DFT results

## c-In2O3, Ti atom occupying an In lattice site, C2-symmetric In site, charge +1
DFT-r2SCAN results
Ti off-centering distance d_off: 0.03 Å

## 4H-SiC in P63mc, Ti on Si's site, 4H polytype, quasi-cubic (k) Si site, neutral
DFT-r2SCAN results
Ti off-centering distance d_off: 0.05 Å

## B1 MgO, Ti atom occupying a Mg lattice site, charge +2
DFT-r2SCAN results
Ti off-centering distance d_off: 0.00 Å